Task: estimate the MACE-MPA-0 (machine-learned potential) result for V₂WTi₂C₅ (R3̄m).
Answer: frequency of the lowest Γ-point optical mode (negative values denote imaginary frequencies) 88.11 cm-1

Experiment gives unstrained BaTiO3 (P4mm) an electronic permittivity of 5.76 (approximate, square of visible refractive index 2.4) and a refractive index of 2.365 (at 546 nm).
Task: estimate the r2SCAN result for tetragonal perovskite BaTiO₃ (+0.5% biaxial strain in the (100) plane).
Answer: frequency of the lowest Γ-point optical mode (negative values denote imaginary frequencies) -155.7 cm-1, average electronic part of the relative permittivity 5.417 and n∞ (orientational average) 2.327